DD-PBE0 on HSE06 geometries predicts that a Zr_Hf-S_O pair in monoclinic hafnium(IV) oxide (charge -1, spin 1/2, on the O site with 3 Hf at a mean 2.08 Å, about C1 symmetry, nucleus: Hf with 7 O at 2.05 to 2.25 Å, 3.3 Å from the atom with the most spin) (remark: hardly checked against measurements for such a metal; the isotropic part lacks core polarization) has a ¹⁷⁷Hf Fermi contact hyperfine interaction of 6.04 MHz and a ¹⁷⁷Hf anisotropic hyperfine parameter b (A∥ = a + 2b) of -0.35 MHz. DD-PBE0 on HSE06 geometries predicts that a W_Hf-La_Zr pair in ordered Hf0.5Zr0.5O2 (space group Pc) (polar orthorhombic phase, Hf and Zr in alternate (001) planes, charge -1, spin 1, about C1 symmetry, nucleus: Hf with 7 O at 2.05 to 2.24 Å, 3.5 Å from the atom with the most spin) (remark: hardly checked against measurements for such a metal; the isotropic part lacks core polarization) has a ¹⁷⁷Hf Fermi contact hyperfine interaction of 5.77 MHz and a ¹⁷⁷Hf anisotropic hyperfine parameter b (A∥ = a + 2b) of 0.32 MHz.